Calculated properties

Within r2SCAN, Ag2MgGeTe4 (space group I-42m, no. 121) is found to have an average volume per atom of 32 Å³/atom.
Within PBEsol, Sc31TaAg32 (space group Im-3m) is found to have an average volume per atom of 19 Å³/atom.
Si2Te (space group I4/mmm) was studied in r2SCAN, where its average volume per atom equals 27 Å³/atom.
InSbS4 (space group P2/m, no. 10) was studied in rev-vdW-DF2, where its average volume per atom equals 23 Å³/atom.
Within r2SCAN, Ca2YSbO6 (space group R-3, no. 148) is found to have an average volume per atom of 13 Å³/atom.
Within r2SCAN, Ba4Au7ScF32 (space group P1, no. 1) is found to have an average volume per atom of 17 Å³/atom.
Within r2SCAN, Ti12Ga4BC8 (space group P-6m2, no. 187) (non-spin-polarized) is found to have an average volume per atom of 12 Å³/atom.
Within r2SCAN+rVV10, Hg3BeS4 (space group I-42m) is found to have an average volume per atom of 22 Å³/atom.
KSrTa2O6 (space group P4/mmm, no. 123) was studied in PBEsol, where its average volume per atom equals 13 Å³/atom.
Within r2SCAN+rVV10, SrMg(CO3)2 (space group R-3, no. 148) is found to have an average volume per atom of 11 Å³/atom.
Ta4Nb3 (space group R-3m, no. 166) was studied in r2SCAN, where its average volume per atom equals 18 Å³/atom.
Within r2SCAN, MgPd2Au (space group Fm-3m, no. 225) is found to have an average volume per atom of 16 Å³/atom.